DFT results

* Hg3TeSe2 (Cmc2_1): r²SCAN lattice parameter a 13.40 Å, lattice parameter b 7.724 Å, c-axis length 7.327 Å, volumetric mass density 7.773 g/cm^3, average distance from each atom to its closest neighbor 2.713 Å, d_min(Se–first shell) 2.687 Å